First-principles data

tetragonal LaNi2Ge2 (No. 139) was studied in PET-OMat-S (machine-learned potential), where its cell volume per atom equals 17.5 Å³ per atom.